Simulation summary

formula	symmetry	system	theory	remark	result
AgAu5AlSn	R3m	-	PBEsol	-	mass density 14.49 g/cm³; mean nearest-neighbour distance 2.771 angstrom; unit-cell edge length a 4.619 angstrom; c-axis length 23.04 angstrom; Au-site bond distance averaged over the first neighbor shell 2.969 angstrom
chalcopyrite magnesium germanium arsenide	-	on the lattice of CdGeAs2	r2SCAN	-	mean nearest-neighbour distance 2.503 angstrom; average of the 4 shortest interatomic distances from the Mg site 2.635 angstrom
cobalt hafnium zirconium silicide Co4HfZrSi4	Cmmm, No. 65	-	PBEsol	doubtful: it includes the strain energy of another functional's geometry	formation enthalpy -0.85 eV per atom
C2SiTi	Cm, No. 8	at 6 GPa	HSEsol	-	theoretical band gap E_g 1.63 eV